First-principles data

crystal, space group, system, theory, remark, result
HfPdGe, P63mc, -, PET-MAD-S 1.6 (machine-learned potential), -, single-crystal elastic constant C44 71.02 GPa; Voigt-Reuss-Hill Poisson ratio ν_VRH 0.325; polycrystalline P-wave velocity 4.444 km/s; polycrystalline shear wave velocity 2.265 km/s; θ_D from the mean sound velocity 291.9 K
ZnCd3Te4, P3m1, -, PET-OMAD-S+D3(BJ) (machine-learned potential), -, single-crystal elastic constant C44 12.57 GPa; Voigt-Reuss-Hill Poisson ratio ν_VRH 0.359; polycrystalline P-wave velocity 3.295 km/s; polycrystalline shear wave velocity 1.544 km/s; θ_D from the mean sound velocity 164.0 K
Ba2AuAs, R-3m, -, PET-OMAD-S (machine-learned potential), -, single-crystal elastic constant C44 21.62 GPa; Voigt-Reuss-Hill Poisson ratio ν_VRH 0.298; polycrystalline P-wave velocity 2.543 km/s; polycrystalline shear wave velocity 1.365 km/s; θ_D from the mean sound velocity 137.4 K
LiSr2BiO, P4/mmm, -, SG4, -, single-crystal elastic constant C44 45.40 GPa; Voigt-Reuss-Hill Poisson ratio ν_VRH 0.193; polycrystalline P-wave velocity 4.104 km/s; polycrystalline shear wave velocity 2.532 km/s; θ_D from the mean sound velocity 290.4 K
YSc2S3, P-3m1, -, PET-OMat-S (machine-learned potential), -, single-crystal elastic constant C44 68.47 GPa; Voigt-Reuss-Hill Poisson ratio ν_VRH 0.325; polycrystalline P-wave velocity 6.035 km/s; polycrystalline shear wave velocity 3.073 km/s; θ_D from the mean sound velocity 384.9 K
SrCu2F6, P-31m, -, PBEsol, -, single-crystal elastic constant C44 30.86 GPa; maximum site-projected spin moment 0.744 μB; Voigt-Reuss-Hill Poisson ratio ν_VRH 0.426; polycrystalline P-wave velocity 4.456 km/s; polycrystalline shear wave velocity 1.603 km/s; θ_D from the mean sound velocity 225.4 K
AuCuF6, R-3, -, PET-MAD-S 1.6 (machine-learned potential), -, single-crystal elastic constant C44 28.36 GPa; Voigt-Reuss-Hill Poisson ratio ν_VRH 0.212; polycrystalline P-wave velocity 2.954 km/s; polycrystalline shear wave velocity 1.786 km/s; θ_D from the mean sound velocity 246.7 K
PdGaO2, P63/mmc, -, SevenNet-l3i5 (machine-learned potential), -, single-crystal elastic constant C44 33.10 GPa; Voigt-Reuss-Hill Poisson ratio ν_VRH 0.344; polycrystalline P-wave velocity 5.657 km/s; polycrystalline shear wave velocity 2.760 km/s; θ_D from the mean sound velocity 403.1 K
Fe7NiN2, I4/mmm, -, PET-OMat-S (machine-learned potential), -, single-crystal elastic constant C44 47.67 GPa; Voigt-Reuss-Hill Poisson ratio ν_VRH 0.331; polycrystalline P-wave velocity 5.566 km/s; polycrystalline shear wave velocity 2.797 km/s; θ_D from the mean sound velocity 423.3 K
MgCd4S2Se3, R3m, -, PET-MAD-S 1.6+D3(BJ) (machine-learned potential), -, single-crystal elastic constant C44 13.62 GPa; Voigt-Reuss-Hill Poisson ratio ν_VRH 0.370; polycrystalline P-wave velocity 3.926 km/s; polycrystalline shear wave velocity 1.784 km/s; θ_D from the mean sound velocity 201.1 K
CaTiCu2, P4/mmm, -, MACE-MPA-0 (machine-learned potential), -, single-crystal elastic constant C44 30.00 GPa; Voigt-Reuss-Hill Poisson ratio ν_VRH 0.288; polycrystalline P-wave velocity 4.744 km/s; polycrystalline shear wave velocity 2.588 km/s; θ_D from the mean sound velocity 326.4 K
Zr3ScCd4, I4mm, -, MACE-MPA-0 (machine-learned potential), -, single-crystal elastic constant C44 42.14 GPa; Voigt-Reuss-Hill Poisson ratio ν_VRH 0.298; polycrystalline P-wave velocity 3.764 km/s; polycrystalline shear wave velocity 2.020 km/s; θ_D from the mean sound velocity 238.6 K
Cu2AuAsSe4, I-42m, -, MACE-MPA-0 (machine-learned potential), -, single-crystal elastic constant C44 13.56 GPa; maximum zone-centre vibrational frequency of the computational cell 200.0 cm^-1; Voigt-Reuss-Hill Poisson ratio ν_VRH 0.395; polycrystalline P-wave velocity 3.287 km/s; polycrystalline shear wave velocity 1.368 km/s; θ_D from the mean sound velocity 160.9 K
AlSiCN, P3m1, -, PET-OMAD-S (machine-learned potential), -, single-crystal elastic constant C44 111.5 GPa; Voigt-Reuss-Hill Poisson ratio ν_VRH 0.218; empirical Vickers hardness estimate 20.78 GPa; polycrystalline P-wave velocity 10.88 km/s; polycrystalline shear wave velocity 6.532 km/s; θ_D from the mean sound velocity 984.5 K
In2BPSb2, I-4m2, -, PET-OMAD-S (machine-learned potential), -, single-crystal elastic constant C44 37.02 GPa; Voigt-Reuss-Hill Poisson ratio ν_VRH 0.311; empirical Vickers hardness estimate 4.067 GPa; polycrystalline P-wave velocity 4.182 km/s; polycrystalline shear wave velocity 2.191 km/s; θ_D from the mean sound velocity 248.2 K
Ca4GeTe5, I4, -, PET-OMAD-S (machine-learned potential), -, single-crystal elastic constant C44 16.68 GPa; Voigt-Reuss-Hill Poisson ratio ν_VRH 0.226; polycrystalline P-wave velocity 3.856 km/s; polycrystalline shear wave velocity 2.295 km/s; θ_D from the mean sound velocity 242.4 K
Pb4Cd2SeTe5, P3m1, -, PET-OMat-S (machine-learned potential), -, single-crystal elastic constant C44 15.08 GPa; Voigt-Reuss-Hill Poisson ratio ν_VRH 0.393; polycrystalline P-wave velocity 2.659 km/s; polycrystalline shear wave velocity 1.117 km/s; θ_D from the mean sound velocity 118.3 K
YZnNiGe2, I-4m2, -, PET-OMat-S (machine-learned potential), -, single-crystal elastic constant C44 48.15 GPa; Voigt-Reuss-Hill Poisson ratio ν_VRH 0.295; polycrystalline P-wave velocity 4.833 km/s; polycrystalline shear wave velocity 2.607 km/s; θ_D from the mean sound velocity 336.2 K
Ba3Sc2O7, I4/mmm, -, MACE-MPA-0 (machine-learned potential), -, single-crystal elastic constant C44 29.23 GPa; Voigt-Reuss-Hill Poisson ratio ν_VRH 0.316; polycrystalline P-wave velocity 5.280 km/s; polycrystalline shear wave velocity 2.739 km/s; θ_D from the mean sound velocity 361.3 K
Nb3Cu2, I4/mmm, -, SevenNet-0 (machine-learned potential), doubtful: it relaxed to a cell whose proportions differ from the given one's by over 8%, single-crystal elastic constant C44 24.49 GPa; Voigt-Reuss-Hill Poisson ratio ν_VRH 0.468; polycrystalline P-wave velocity 5.008 km/s; polycrystalline shear wave velocity 1.233 km/s; θ_D from the mean sound velocity 166.3 K
ZrAuLi, I4mm, -, SevenNet-0 (machine-learned potential), doubtful: it relaxed to a cell whose proportions differ from the given one's by over 8%, single-crystal elastic constant C44 27.67 GPa; Voigt-Reuss-Hill Poisson ratio ν_VRH 0.401
MoNi, P4/nmm, -, EAM (force field), doubtful: it relaxed to a cell whose proportions differ from the given one's by over 8%, single-crystal elastic constant C44 93.42 GPa; Voigt-Reuss-Hill Poisson ratio ν_VRH 0.286; polycrystalline P-wave velocity 5.272 km/s; polycrystalline shear wave velocity 2.884 km/s; θ_D from the mean sound velocity 399.0 K
LaTiBN, P4/nmm, -, MACE-MPA-0 (machine-learned potential), -, single-crystal elastic constant C44 53.72 GPa; Voigt-Reuss-Hill Poisson ratio ν_VRH 0.330; polycrystalline P-wave velocity 5.800 km/s; polycrystalline shear wave velocity 2.925 km/s; θ_D from the mean sound velocity 399.5 K
BaZnSbH, P3m1, -, MACE-MPA-0+D3(BJ) (machine-learned potential), -, single-crystal elastic constant C44 39.94 GPa; Voigt-Reuss-Hill Poisson ratio ν_VRH 0.219; polycrystalline P-wave velocity 3.845 km/s; polycrystalline shear wave velocity 2.307 km/s; θ_D from the mean sound velocity 268.6 K
TiMoCu, P4/nmm, -, PET-MAD-S 1.6 (machine-learned potential), -, single-crystal elastic constant C44 76.21 GPa; Voigt-Reuss-Hill Poisson ratio ν_VRH 0.292; polycrystalline P-wave velocity 5.633 km/s; polycrystalline shear wave velocity 3.055 km/s; θ_D from the mean sound velocity 416.0 K
AgSiAs, R3m, -, PET-OMat-S (machine-learned potential), -, single-crystal elastic constant C44 16.54 GPa; Voigt-Reuss-Hill Poisson ratio ν_VRH 0.264
Al2B3P4Sb, R3m, -, PET-OMAD-S (machine-learned potential), -, single-crystal elastic constant C44 52.82 GPa; Voigt-Reuss-Hill Poisson ratio ν_VRH 0.257; empirical Vickers hardness estimate 9.309 GPa; polycrystalline P-wave velocity 7.445 km/s; polycrystalline shear wave velocity 4.255 km/s; θ_D from the mean sound velocity 556.4 K
Cd2Hg2ZnTe5, R3m, -, PBEsol, -, single-crystal elastic constant C44 13.36 GPa; Voigt-Reuss-Hill Poisson ratio ν_VRH 0.342; polycrystalline P-wave velocity 3.065 km/s; polycrystalline shear wave velocity 1.501 km/s; θ_D from the mean sound velocity 156.5 K
LiCu2Si, Fm-3m, P = 10 GPa, PBEsol, -, single-crystal elastic constant C44 133.0 GPa; Voigt-Reuss-Hill Poisson ratio ν_VRH 0.297; polycrystalline P-wave velocity 6.500 km/s; polycrystalline shear wave velocity 3.495 km/s; θ_D from the mean sound velocity 527.2 K
SrZn2PtGe, I4mm, -, PET-OMat-S (machine-learned potential), -, single-crystal elastic constant C44 27.88 GPa; Voigt-Reuss-Hill Poisson ratio ν_VRH 0.338; polycrystalline P-wave velocity 3.622 km/s; polycrystalline shear wave velocity 1.793 km/s; θ_D from the mean sound velocity 218.6 K
BaAgZnGa2, I-4m2, -, PET-MAD-S 1.6 (machine-learned potential), -, single-crystal elastic constant C44 30.98 GPa; Voigt-Reuss-Hill Poisson ratio ν_VRH 0.297; polycrystalline P-wave velocity 3.594 km/s; polycrystalline shear wave velocity 1.931 km/s; θ_D from the mean sound velocity 227.3 K
TiNbMn4, F-43m, -, PBEsol, -, single-crystal elastic constant C44 79.19 GPa; maximum site-projected spin moment 0.557 μB; Voigt-Reuss-Hill Poisson ratio ν_VRH 0.362; polycrystalline P-wave velocity 6.182 km/s; polycrystalline shear wave velocity 2.876 km/s; θ_D from the mean sound velocity 415.4 K